DFT results

Within r2SCAN, Mg2HfIr3 [Cmmm, no. 65] is found to have a states at the Fermi level of 0.26 per eV per atom.
TiZn7 [R-3m, no. 166] was studied in r2SCAN, where its mean interband ε2 from 800 to 2500 nm equals 36.
Within r2SCAN, MnAu2Zn3 [Cmmm, no. 65] is found to have an elastic constant (C11) of 148 GPa, an elastic constant (C12) of 109 GPa, an elastic constant (C13) of 112 GPa, an elastic constant (C22) of 155 GPa, an elastic constant (C23) of 94.3 GPa and an elastic constant (C33) of 151 GPa.
Sc4RuIr2Sn [R-3m] was studied in r2SCAN, where its colour CIELAB (L*) equals 72, its colour CIELAB (a*) equals 6, its colour CIELAB (b*) equals 4 and its colour CIELAB (C*) equals 8.
CuIn2PS2 [I-4m2, no. 119] was studied in r²SCAN shifted to the HSE06 gap, where its theoretical onset above band gap equals 0.03 eV, its onset of direct absorption at 10 per μm equals 2.28 eV, its direct absorption at 589 nm equals 6.5 per μm and its efficiency of an ideal solar cell 0.5 μm thick by direct absorption equals 30.2 %.
FeAlF6 [P-31c, no. 163] was studied in r²SCAN+U, where its hole mass (in the ab plane) equals 16 m_e and its hole mass (along c) equals 28 m_e.
C12H14Br2N2Zn [C2/c, no. 15] was studied in r²SCAN+rVV10, where its formation energy equals -0.18 eV per atom.
SrPtGa [Pnma, no. 62] was studied in r2SCAN, where its permittivity at 633 nm (ε1) equals 0.28 and its permittivity at 633 nm (ε2) equals 14.
Mg2Pd4BiSb [R-3m, no. 166] was studied in r2SCAN, where its resistivity times mean free path along worst axis equals 13.7 ×10⁻¹⁶ Ω m².
Within r2SCAN, Sc2CuAgSn2 [P3m1, no. 156] is found to have an electrons per atom (filled shells, Sc 3d) of 1.9, a band centre from the Fermi level (filled shells, Sc 3d) of -2.13 eV, an electrons per atom (filled shells, Cu 3d) of 9.7, a band centre from the Fermi level (filled shells, Cu 3d) of -3.57 eV, an electrons per atom (filled shells, Ag 4d) of 9.7 and a band centre from the Fermi level (filled shells, Ag 4d) of -5.88 eV.
Within r²SCAN+rVV10, C4H7CdN3O6S [P-1, no. 2] is found to have an elastic constant (C24) of 1.1 GPa, an elastic constant (C25) of -2.3 GPa, an elastic constant (C26) of -0.9 GPa, an elastic constant (C34) of 2.4 GPa, an elastic constant (C35) of -7.7 GPa and an elastic constant (C36) of 3.8 GPa.
Sr9Tl4H [I4/m, no. 87] was studied in r2SCAN, where its states at the Fermi level per eV per atom of its element (Sr 4d) equals 0.70, its states at the Fermi level per eV per atom of its element (Tl 6s) equals 0.015, its states at the Fermi level per eV per atom of its element (Tl 6p) equals 1.61 and its states at the Fermi level per eV per atom of its element (H 1s) equals 0.007.